compound, case, method, remark, ΔE vs. Pca2_1 [meV per formula unit]
t-phase Hf₀.₅Zr₀.₅O₂ (space group P42/nmc) with 6.25 cation% Sr and 6.25 cation% W, "stress-free, one quasi-random Hf14Zr14Sr2W2O64 cell", r2SCAN, "the same calculation in r2SCAN+rVV10 missed its lab check; the tetragonal cell is distorted, and is tetragonal only on average", -9.9
HfO₂ with the monoclinic P21/c structure and dual cation substitution by Y (6.25%) and W (3.12%), "stress-free, one quasi-random Hf29Y2WO64 cell", r2SCAN+rVV10, not checked against measurements, -35.5
dual cation-doped m-HfO₂ (P21/c) with Al on 6.25% and Gd on 6.25% of cation sites and charge-compensating vacancies on 3.12% of O sites, "stress-free, one quasi-random Hf28Al2Gd2O62 cell", PBEsol, not checked against measurements; the polar phase is strongly distorted, -41.0
t-phase ZrO₂ (space group P42/nmc) with 9.38 cation% Ga and 9.38 cation% V, "stress-free, one quasi-random Zr26Ga3V3O64 cell", PBEsol, "the same calculation in r2SCAN+rVV10 missed its lab check; the polar phase is strongly distorted; the tetragonal cell is distorted, and is tetragonal only on average", -40.1